Simulation summary

[PBE+D3] zinc-blende beryllium selenide: mh* (harmonic average over directions) = 0.345 m_0
[GFN1-xTB (tight binding)] cubic boron phosphide, +1% strain applied along the [111] axis: strain energy = 1.325 meV/atom, applied uniaxial stress (σ > 0 for tension) = 3.521 GPa